First-principles data

Formula  Symmetry  Method  Result
monoclinic Ba₂Pt₆InGe  No. 12  r2SCAN meta-GGA  ħω_p (intraband, unscreened) 3.00 eV; smallest principal Drude plasma energy ħω_p 2.21 eV; lowest plasmon frequency 11.21 eV; absorptance averaged over the solar spectrum in the opaque limit 47 %; VLT (10 nm film) 24 %; spectral width of the indefinite-permittivity range 0.00 eV
YSc2Al9  P4/mmm  r2SCAN meta-GGA  ħω_p (intraband, unscreened) 5.73 eV; smallest principal Drude plasma energy ħω_p 5.64 eV; lowest plasmon frequency 15.34 eV; absorptance averaged over the solar spectrum in the opaque limit 40 %; VLT (10 nm film) 12 %; spectral width of the indefinite-permittivity range 0.00 eV
orthorhombic ordered Ta₀.₅Nb₀.₅CuAl  No. 38  r2SCAN meta-GGA  ħω_p (intraband, unscreened) 2.33 eV; smallest principal Drude plasma energy ħω_p 1.95 eV; lowest plasmon frequency 18.23 eV; −ε_1/ε_2 at 633 nm 0.15; absorptance averaged over the solar spectrum in the opaque limit 40 %; VLT (10 nm film) 23 %
orthorhombic Sc₃NiIr₂  No. 65  r2SCAN meta-GGA  ħω_p (intraband, unscreened) 4.87 eV; smallest principal Drude plasma energy ħω_p 3.55 eV; lowest plasmon frequency 12.88 eV; −ε_1/ε_2 at 633 nm 0.45; absorptance averaged over the solar spectrum in the opaque limit 41 %; VLT (10 nm film) 44 %
orthorhombic BaPt₂Sn  No. 59  r2SCAN meta-GGA  ħω_p (intraband, unscreened) 3.60 eV; smallest principal Drude plasma energy ħω_p 1.25 eV; lowest plasmon frequency 10.95 eV; −ε_1/ε_2 at 633 nm 0.17; absorptance averaged over the solar spectrum in the opaque limit 45 %; VLT (10 nm film) 38 %
orthorhombic BaCu₂Zn  No. 59  r2SCAN meta-GGA  ħω_p (intraband, unscreened) 4.41 eV; smallest principal Drude plasma energy ħω_p 1.95 eV; lowest plasmon frequency 8.69 eV; −ε_1/ε_2 at 633 nm 0.75; absorptance averaged over the solar spectrum in the opaque limit 34 %; VLT (10 nm film) 38 %
ScNiRu2B  P4/mmm  r2SCAN meta-GGA  ħω_p (intraband, unscreened) 4.10 eV; smallest principal Drude plasma energy ħω_p 2.61 eV; lowest plasmon frequency 14.26 eV; absorptance averaged over the solar spectrum in the opaque limit 45 %; VLT (10 nm film) 21 %; spectral width of the indefinite-permittivity range 0.00 eV
orthorhombic Ag₂ZnGa₃  No. 25  r2SCAN meta-GGA  ħω_p (intraband, unscreened) 7.62 eV; smallest principal Drude plasma energy ħω_p 7.43 eV; lowest plasmon frequency 12.48 eV; −ε_1/ε_2 at 633 nm 1.5; absorptance averaged over the solar spectrum in the opaque limit 16 %; VLT (10 nm film) 17 %